Within HSE06 ΔSCF on r²SCAN+rVV10 geometries, a C atom (bonded to 3 H and O; one of 3 alike) of intact adsorbed Si(nPr)(OMe)3 on dehydrated a-SiO2 (strained, exposed Si sites, 1.4 free OH nm⁻²) (surface coverage 0.69 nm⁻²) (remark: not checked against measurements; one small patch, and a learned potential made the glass; the surface is metastable, as it has a lower form) is found to have a core-level C 1s binding-energy shift (relative to C bonded to 3 H and O in gaseous Si(nPr)(OMe)3, a mean over 3 such atoms) of 0.71 eV. Within HSE06 ΔSCF on r²SCAN+rVV10 geometries, a C atom (bonded to 2 F, and to O and Hf of the surface) of intact adsorbed CF2 on hydroxylated (-111) surface of monoclinic HfO2 with 2.3 terminal and 2.3 bridging OH groups per nm² (surface coverage 0.76 nm⁻²) (remark: not checked against measurements; at best metastable, as a reacted form is lower; a bond of the surface opens) is found to have a shift in C 1s core ionisation energy relative to carbon attached to 2 F in CF2 gas of -4.58 eV. Within PBEsol ΔSCF on r²SCAN+rVV10 geometries, a C atom (in C11H24HfN3; bonded to 3 H and N; one of 6 alike) of reacted HfCp(NMe2)3 (turned into C11H24HfN3 (with H from the slab, on O)) on (-111)-oriented monoclinic ZrO2 after surface hydroxylation (4.5 × 10¹⁴ OH/cm² in bridging sites) (surface coverage 0.75 nm⁻²) (remark: not checked against measurements; other products may be lower) is found to have a shift in C 1s core-electron binding energy (CEBE) from C coordinated to 3 H and one N in an isolated HfCp(NMe2)3 molecule of -0.73 eV. Within PBEsol ΔSCF on r²SCAN+rVV10 geometries, a C atom (in C5H5Mg; bonded to H, 2 C and Mg; one of 5 alike) of reacted MgCp2 (split into C5H5Mg (on Cu) and C5H5 (on Cu)) on bare Cu(100) surface (surface coverage 0.99 nm⁻²) (remark: not checked against measurements; other products may be lower; a charge-transfer final state, so the main line may lie higher) is found to have a core-level C 1s binding-energy shift (relative to C bonded to H, 2 C and Mg in gaseous MgCp2, after adding the adsorbate-free surface's work function) of -0.90 eV. Within RPBE ΔSCF on r²SCAN+rVV10 geometries, a C atom (bonded to H and C, and to 2 Ru of the surface; one of 2 alike) of intact adsorbed C2H2 on Ru(0001) surface with a 1/4 ML p(2×2) oxygen adlayer in hcp hollow sites (surface coverage 0.99 nm⁻²) (remark: not checked against measurements) is found to have a vacuum-referenced C 1s binding-energy shift ΔEb (adsorbate-free work function φ added) from C attached to H and C in gaseous C2H2 of -2.81 eV. A C atom (in C11H10Co2O5; bonded to 3 H and C; one of 3 alike) of the adsorbed product of the step CCTBA → CO* + C11H10Co2O5* (CCTBA dissociates at its Co-C bond) on bare Al(111) surface (surface coverage 0.91 nm⁻²) was studied in r²SCAN ΔSCF on r²SCAN+rVV10 geometries (remark: not checked against measurements; the product may have lower forms), where its core-level C 1s binding-energy shift (relative to C bonded to 3 H and C in gaseous CCTBA, after adding the adsorbate-free surface's work function) equals -1.76 eV, its initial-state part of the C 1s shift (relative to C bonded to 3 H and C in gaseous CCTBA, after adding the adsorbate-free surface's work function) equals -0.12 eV and its final-state (screening) part of the C 1s shift (relative to C bonded to 3 H and C in gaseous CCTBA, after adding the adsorbate-free surface's work function) equals -1.64 eV. Within PBEsol ΔSCF on r²SCAN+rVV10 geometries, a C atom (in C6H18AlN3; bonded to 3 H and N; C-N 1.44 Å; one of 4 alike) of reacted Al(NMe2)3 (turned into C6H18AlClN3 (with Cl from the slab, on Si)) on dimerized Si(100) (2×1) with a monolayer of Cl, one on each dimer atom (surface coverage 0.85 nm⁻²) (remark: not checked against measurements; other products may be lower) is found to have a C 1s core-electron binding energy shift (ΔCEBE) from C bonded to 3 H and N in an isolated Al(NMe2)3 molecule of -1.04 eV. Within r²SCAN ΔSCF on r²SCAN+rVV10 geometries, a C atom (bonded to 2 C and N) of intact adsorbed aniline on clean β-Si3N4(10-10) surface (surface coverage 0.76 nm⁻²) (remark: not checked against measurements; at best metastable, as a reacted form is lower; a bond of the surface opens; less sure, as electrons probably drifted into a level that the hole pulls down) is found to have a C 1s binding energy minus that of C attached to N and 2 C in gas-phase C₆H₅NH₂ of 1.63 eV and a final-state (screening) part of the C 1s shift (relative to C bonded to N and 2 C in gaseous aniline) of -1.50 eV. A C atom (bonded to 3 H and C) of intact adsorbed RuCpEt(CO)2 on bare W(110) surface (surface coverage 0.88 nm⁻²) was studied in RPBE ΔSCF on r²SCAN+rVV10 geometries (remark: not checked against measurements), where its core-level C 1s binding-energy shift (relative to C bonded to 3 H and C in gaseous RuCpEt(CO)2, after adding the adsorbate-free surface's work function) equals -0.79 eV. A C atom (in C4H10AlO; bonded to 3 H and Al) of the adsorbed product of the step N-H* + AlMe2(OiPr) → N-AlMe(OiPr)* + CH4 on NH/TiN(111) (1 ML, bulk-continuation N sites) (surface coverage 1.08 nm⁻²) was studied in r²SCAN ΔSCF on r²SCAN+rVV10 geometries (remark: not checked against measurements; an idealized termination; the product may have lower forms; the hole is probably overscreened in this small cell), where its C 1s CLS (reference: C bonded to 3 H and Al in gas-phase Al(CH3)2(OiPr), work function φ of the adsorbate-free surface added) equals -2.89 eV and its final-state (screening) part of the C 1s shift (relative to C bonded to 3 H and Al in gaseous AlMe2(OiPr), after adding the adsorbate-free surface's work function) equals -1.57 eV. A C atom (in C5HF6O2; bonded to 3 F and C; one of 2 alike) of reacted hexafluoroacetylacetone (enol) (split into C5HF6O2 (on Mg) and H (on O)) on clean (100)-oriented MgO surface (surface coverage 0.71 nm⁻²) was studied in HSE06 ΔSCF on r²SCAN+rVV10 geometries (remark: not checked against measurements; other products may be lower; less sure, as electrons probably drifted into a level that the hole pulls down), where its C 1s chemical shift relative to C bonded to 3 F and C in gas-phase Hhfac, mean of 2 such atoms equals -1.75 eV. Within r²SCAN ΔSCF on r²SCAN+rVV10 geometries, a C atom (in C6H18N3Zr; bonded to 3 H and N; one of 6 alike) of the adsorbed product of the step Zr(NMe2)4 → Zr(NMe2)3* + NMe2* on bare wurtzite ZnO(10-10) (coverage 0.75 per nm²) (remark: not checked against measurements; the product may have lower forms) is found to have a ΔEB(C 1s) referenced to the mean of 8 C atoms bonded to 3 H and N in gas-phase TDMAZ of 0.35 eV, an initial-state part of the C 1s shift (relative to C bonded to 3 H and N in gaseous Zr(NMe2)4, a mean over 8 such atoms) of 1.26 eV and a final-state (screening) part of the C 1s shift relative to C bonded to 3 H and N in gaseous Zr(NMe2)4, a mean over 8 such atoms of -0.91 eV.